Simulation summary

YZrSb (space group P4/nmm) was studied in DFT-r2SCAN, where its near-Fermi-level density of states (DOS, window half-width ≈ 0.4 eV) equals 0.767 states/eV per atom and its largest normal-mode wavenumber at the simulation cell's Brillouin-zone center equals 236.0 1/cm. ScSF (space group Pnma, no. 62) was studied in PET-OMat-S+D3(BJ) (machine-learned potential), where its cell volume per atom equals 16.0 Å^3/atom. Li2KInCl6 (space group R-3, no. 148) was studied in DFT-PBEsol, where its lowest zone-center optical phonon frequency (negative if imaginary) equals 67.20 1/cm, its mean high-frequency relative permittivity equals 2.706, its directionally averaged long-wavelength refractive index equals 1.645 and its birefringence (ne − no) equals -0.128. Within DFT-HSE06, Ni5Al3 (space group Cmmm, no. 65) (+1% equibiaxial strain in (100)) is found to have a cell volume per atom of 11.4 Å^3/atom. Within TM, CuAu2AsSe4 (space group I-42m, no. 121) is found to have a cell volume per atom of 23.7 Å^3/atom. KAgSnF6 (space group P312, no. 149) was studied in DFT (LDA) (remark: doubtful: it includes the strain energy of another functional's geometry), where its ΔEf equals -2.43 eV per atom. Within mBEEF, Ti4RhCu3 (space group P4mm, no. 99) is found to have a ΔEf of -0.29 eV per atom. Within PET-OMat-S (machine-learned potential), TiWSi4 (space group F222, no. 22) is found to have a lowest zone-center optical phonon frequency (negative if imaginary) of 170.4 1/cm.